crystal & symmetry & functional & N(E) within ~0.4 eV of E$_F$ [states/eV per atom] \\
\hline
As2 P1 S3 Y6 & P-1 & DFT-HSE06 & 0.275 \\